First-principles data

Formula  System  Method  Remark  Lowest segregation energy, referenced to a substitutional site in bulk TiSi$_{2}$ (negative values favour segregation) [eV]
Ru substituting for Ti at the (011) twin boundary in C54 TiSi2  one solute atom per 1.13 nm², with a the shortest axis and c the longest  DFT (PBEsol)  not checked against measurements  0.09